Within r2SCAN+rVV10, the reaction Si-H* + ZnEt2 → Si-ZnEt* + C2H6 (ligand exchange on a hydrogen-ended surface) on 4H-SiC(0001), with one H on each top Si atom (0.98 nm² cell) (remark: on the hexagonally stacked one of this polytype's two terraces) is found to have a new Zn-Si bond length in the product of 2.36 Å.